DFT results

PrSF (P4/nmm, #129); G₀W₀@r2SCAN (remark: 4f levels left out); theoretical excess of the least direct gap over the band gap by G0W0, before the exciton: 0.00 eV
ordered CdSnAs0.5P1.5 (C2, #5); G₀W₀@r2SCAN; theoretical excess of the least direct gap over the band gap by G0W0, before the exciton: 0.00 eV
Ba2ZnWO6 (Fm-3m, #225); G₀W₀@r2SCAN; theoretical excess of the least direct gap over the band gap by G0W0, before the exciton: 0.06 eV
Ba2SrWO6 (C2/m, #12); G₀W₀@r2SCAN; theoretical excess of the least direct gap over the band gap by G0W0, before the exciton: 0.13 eV
SbB3O6 (C2); G₀W₀@r2SCAN; theoretical excess of the least direct gap over the band gap by G0W0, before the exciton: 0.57 eV
beta-TaON (P21/c); G₀W₀@r2SCAN; theoretical excess of the least direct gap over the band gap by G0W0, before the exciton: 0.20 eV
β-ZrMo2O8; G₀W₀@r2SCAN; theoretical excess of the least direct gap over the band gap by G0W0, before the exciton: 0.12 eV
ZnSnC8O8N12H20Cl4 (P-1, #2); G₀W₀@r2SCAN; theoretical excess of the least direct gap over the band gap by G0W0, before the exciton: 0.00 eV
Sc6WO12 (R-3, #148); G₀W₀@r2SCAN; theoretical excess of the least direct gap over the band gap by G0W0, before the exciton: 0.09 eV
Ti2SnO6 (P4_2/mnm, #136); G₀W₀@r2SCAN; theoretical excess of the least direct gap over the band gap by G0W0, before the exciton: 0.00 eV
perovskite CaZrS3 (Pnma); G₀W₀@r2SCAN; theoretical excess of the least direct gap over the band gap by G0W0, before the exciton: 0.00 eV
SrIn2P2 (P6_3/mmc, #194); G₀W₀@r2SCAN; theoretical excess of the least direct gap over the band gap by G0W0, before the exciton: 0.00 eV
h-YInO3; G₀W₀@r2SCAN; theoretical excess of the least direct gap over the band gap by G0W0, before the exciton: 0.34 eV
Sc2Te5O13 (P-1, #2); G₀W₀@r2SCAN; theoretical excess of the least direct gap over the band gap by G0W0, before the exciton: 0.21 eV
ordered GeSe0.5S0.5 (P2_1/m, #11); G₀W₀@r2SCAN; theoretical excess of the least direct gap over the band gap by G0W0, before the exciton: 0.00 eV
Ba3SiO5 (I4/mcm, #140); G₀W₀@r2SCAN; theoretical excess of the least direct gap over the band gap by G0W0, before the exciton: 0.03 eV